DFT results

tetragonal BiInNi<sub>6</sub> [No. 123] by r²SCAN -> number of electrons in occupied 3d states per Ni atom 8.9, DOS-weighted average of E − E<sub>F</sub> over occupied Ni 3d states -1.65 eV, number of electrons in occupied 5s states per In atom 1.3, DOS-weighted average of E − E<sub>F</sub> over occupied In 5s states -6.66 eV, number of electrons in occupied 5p states per In atom 2.5, DOS-weighted average of E − E<sub>F</sub> over occupied In 5p states -3.98 eV
CrMn2Ru [P4/mmm] by r²SCAN -> number of electrons in occupied 3d states per Cr atom 5.0, DOS-weighted average of E − E<sub>F</sub> over occupied Cr 3d states -2.71 eV, number of electrons in occupied 3d states per Mn atom 5.6, DOS-weighted average of E − E<sub>F</sub> over occupied Mn 3d states -2.93 eV, number of electrons in occupied 4d states per Ru atom 7.6, DOS-weighted average of E − E<sub>F</sub> over occupied Ru 4d states -2.40 eV